First-principles data

Within PBEsol, a neutral Pt-site vacancy (9-fold site) in monoclinic YPt3P [Pm, #6] (30-atom cell, from the pure elements) is found to have a ΔE_f of 1.79 eV.
A neutral vanadium-on-Ti antisite defect (6-fold site) in rhombohedral Ti3VTe6 [R-3, #148] (30-atom cell, from the pure elements) was studied in MACE-MPA-0 (machine-learned potential), where its ΔE_f equals 1.14 eV.
Within r²SCAN+D3(BJ), a neutral Ga-on-In antisite (site 3 of 3) in InGaSeTe [P3m1] (36-atom cell, from the pure elements) is found to have a ΔE_f of 0.04 eV.
Within HSE06, a neutral Te-on-S antisite defect (site 1 of 2) in a sheet of ordered In2SSe1.5Te0.5 (20-atom cell, from the pure elements) is found to have a ΔE_f of 0.65 eV.
Within r²SCAN+D3(BJ)-ATM, a neutral Na vacancy (site 2 of 2) in NaBaBO3 [C2/m] (48-atom cell, from the pure elements) is found to have a ΔE_f of 4.33 eV.
Within BLYP, a neutral Lu-on-Ir antisite defect in pyrochlore Lu2Ir2O7 (44-atom cell, from the pure elements) (remark: doubtful: it includes the strain energy of another functional's geometry) is found to have a ΔE_f of -5.44 eV.
Within PBEsol, a neutral La-site vacancy (site 2 of 2) in monoclinic La2ScZrAs4 [P2/m, #10] (32-atom cell, from the pure elements) is found to have a ΔE_f of 4.75 eV.
A neutral Li-on-Sb antisite in Li2PdSb [F-43m] (32-atom cell, from the pure elements) was studied in PET-OMAD-S (machine-learned potential), where its ΔE_f equals 1.60 eV.
A neutral O interstitial in BaMgAu2Zn2 [C2/m] (24-atom cell, from the pure elements) was studied in PBEsol, where its ΔE_f equals -3.22 eV.
A neutral Ag vacancy (site 2 of 2) in RhPd12Ag3 [P4/mmm] (32-atom cell, from the pure elements) was studied in r²SCAN, where its ΔE_f equals 1.46 eV.
Within PBEsol, a neutral In-site vacancy (next to 3 As and 1 Sb) in monoclinic ordered In0.5Al0.5As0.5Sb0.5 [Cm, #8] (32-atom cell, from the pure elements) (remark: doubtful) is found to have a ΔE_f of 2.68 eV.
A neutral Mo self-interstitial in trigonal NbMo3S2Se6 [P3m1, #156] (36-atom cell, from the pure elements) was studied in PET-MAD-S 1.6 (machine-learned potential) (remark: doubtful: it includes the strain energy of another functional's geometry), where its ΔE_f equals 1.40 eV.
Within PET-OMAD-S (machine-learned potential), a neutral In-site vacancy (11-fold site) in rhombohedral MgIn8Bi6 [R-3, #148] (30-atom cell, from the pure elements) is found to have a ΔE_f of 0.42 eV.
Within HSE06, a neutral B-site vacancy in trigonal La3Rh9B2Ge [P-3m1, #164] (30-atom cell, from the pure elements) (remark: doubtful: it includes the strain energy of another functional's geometry) is found to have a ΔE_f of 2.30 eV.
Within r²SCAN+rVV10, a neutral Te-site vacancy (next to 6 Ge) in rhombohedral ordered Sn0.5Ge0.5S0.25Te0.75 [R3m, #160] (32-atom cell, from the pure elements) is found to have a ΔE_f of 2.48 eV.
Within PBEsol, a neutral Cd-on-P antisite defect in tetragonal Pt5CdP [P4/mmm, #123] (28-atom cell, from the pure elements) is found to have a ΔE_f of 3.92 eV.
A neutral Ag-site vacancy in tetragonal WPd2Ag [P4/mmm, #123] (32-atom cell, from the pure elements) was studied in r²SCAN+SOC (remark: doubtful: it includes the strain energy of another functional's geometry), where its ΔE_f equals 1.20 eV.
A neutral Nb-site vacancy (site 1 of 5) in tetragonal TaNb14Sn [P4/mmm, #123] (32-atom cell, from the pure elements) was studied in HSE06 (remark: doubtful: it includes the strain energy of another functional's geometry), where its ΔE_f equals 2.86 eV.
Within LDA, a neutral Zn vacancy (4-fold site) in Zn2HfO4 [Imma] (28-atom cell, from the pure elements) is found to have a ΔE_f of 6.26 eV.
Within HSE06, a neutral Y-on-Mg antisite defect in tetragonal CaMgY2 [P4mm, #99] (32-atom cell, from the pure elements) (remark: doubtful: it includes the strain energy of another functional's geometry) is found to have a ΔE_f of 0.72 eV.
A neutral Al interstitial in GaAlNP [Pmn21] (32-atom cell, from the pure elements) was studied in PET-OMat-S+D3(BJ) (machine-learned potential), where its ΔE_f equals 2.20 eV.
The neutral H interstitial in monoclinic ordered PbS0.5Se0.5 [Cm, #8] (36-atom cell, from the pure elements) was studied in PET-MAD-S 1.6 (machine-learned potential), where its ΔE_f equals 1.16 eV.
Within PBEsol, a neutral Ga-site vacancy (next to 10 Ga and 2 Mg) in rhombohedral MgGa5 [R32, #155] (24-atom cell, Ga-rich) is found to have a ΔE_f of 0.45 eV.
A neutral La-site vacancy (site 3 of 3) in monoclinic La5Ir2O12 [C2/m, #12] (38-atom cell, from the pure elements) was studied in PBEsol, where its ΔE_f equals 10.34 eV.
Within rVV10, a neutral Sb-on-Se antisite defect (site 1 of 2) in monoclinic Ge3Sb2Se2Te4 [Cm, #8] (33-atom cell, from the pure elements) (remark: doubtful: it relaxed to a cell whose proportions differ from the given one's by over 8%) is found to have a ΔE_f of 0.58 eV.
A neutral Al-site vacancy in triclinic ordered In0.75Al0.25As0.5Sb0.5 [P1, #1] (32-atom cell, from the pure elements) was studied in r²SCAN+SOC (remark: doubtful: it includes the strain energy of another functional's geometry), where its ΔE_f equals 3.28 eV.
A neutral Se-on-S antisite defect in monoclinic ordered Hf0.5Ti0.5SSe [P2/m, #10] (24-atom cell, from the pure elements) was studied in r²SCAN+D3(BJ), where its ΔE_f equals 0.41 eV.
Within LDA, a neutral Ni-on-Si antisite defect (site 2 of 2) in orthorhombic Zr2NiSi3 [Fmmm, #69] (24-atom cell, from the pure elements) (remark: doubtful: it includes the strain energy of another functional's geometry) is found to have a ΔE_f of 0.48 eV.
A neutral Al self-interstitial in monoclinic GaAl7N7As [Pm, #6] (32-atom cell, from the pure elements) was studied in PET-OMat-S (machine-learned potential), where its ΔE_f equals 4.74 eV.
Within PBEsol, a neutral Hf-site vacancy (site 1 of 3) in triclinic Hf3Zr4CN6 [P1, #1] (28-atom cell, from the pure elements) is found to have a ΔE_f of 3.13 eV.
Within r²SCAN, a neutral In vacancy in MgCuIn4 [I4/mcm] (24-atom cell, from the pure elements) is found to have a ΔE_f of 0.61 eV.
A neutral Ca-on-Y antisite defect in tetragonal CaY2SnN [P4/mmm, #123] (30-atom cell, from the pure elements) was studied in PET-OMat-S (machine-learned potential), where its ΔE_f equals 0.14 eV.